compound, space group, system, functional, V/N [Å^3/atom]
Si5C4Ge, I-4, -1% biaxial strain in the (001) plane, GGA-PBE, 12.1